Computed values

baddeleyite-type HfO2, Ta–Al defect pair (Ta_Hf–Al_Hf), charge -1, spin 1/2, about C1 symmetry, nucleus: Ta with 7 O at 2.02 to 2.23 Å, part of the defect and with the most spin; DD-PBE0 on HSE06 geometries; N↑ − N↓ in the atom's Voronoi cell: 0.646 electrons